| compound | space group | case | method | remark | result |
|---|---|---|---|---|---|
| interstitial O near the a-Al2O3/a-InGa3Zn2O8 interface | - | 0.2 Å into the amorphous Al2O3 from interface 1, bonded to 1 Ga + 1 O at charge +1, bonded to 2 Ga + 1 Zn at charge -2 | HISS | one site in one model; its depth differs with its charge; the same calculation in HSE06 missed its lab check | spacing of the (q/q−1) and (q+1/q) charge transition levels, U_eff = ε(q/q−1) − ε(q+1/q), at q = 0 0.81 eV; spacing of the (q/q−1) and (q+1/q) charge transition levels, U_eff = ε(q/q−1) − ε(q+1/q), at q = -1 -0.63 eV |
| *H2O2 → *OOH + *H on CH2CHCH2*-precovered Ir(111), 2.9 CH2CHCH2* nm⁻² | - | 1.03 nm² cell | RPBE//rev-vdW-DF2 | an adsorbed state may be short-lived | reverse reaction barrier with respect to separately adsorbed products 0.78 eV |
| rutile SnO2 | P42/mnm, no. 136 | Os_{Sn} defect, charge +1, spin 3/2, about D2h symmetry, nucleus: O with 3 Sn at 2.05 to 2.07 Å, 4.24 Å from the atom with the most spin, mean of 8 alike | HSE06 | - | ¹⁷O HFC principal value Aii (lowest in magnitude) -0.24 MHz; principal component of A(¹⁷O) with the second-largest magnitude -0.32 MHz; ¹⁷O HFC principal value Aii (greatest in magnitude) -1.09 MHz; core contribution to the ¹⁷O Fermi contact term 0.14 MHz |
| an O vacancy in amorphous In-Ga-Zn oxide (In:Ga:Zn = 3:1:1) | - | 168-atom sample no. 4 | HISS | a learned potential made the glass; not checked against measurements | macroscopic migration barrier, highest saddle on the easiest long-range path minus deepest-site energy, q = +2 1.58 eV |